Simulation summary

* (112̄0)-oriented α-AlF₃, reaction Al* + 3 F* + 2 Ga(NMe2)3(g) → Al vacancy + AlF(NMe2)2(g) + 2 GaF(NMe2)2(g) at a top Al atom (originally bonded to 5 F), periodic surface cell, 1.39 nm² in area: rev-vdW-DF2//r2SCAN+rVV10 (remark: r2SCAN+rVV10 missed its lab check on which materials etch) net reaction energy per atom removed 4.05 eV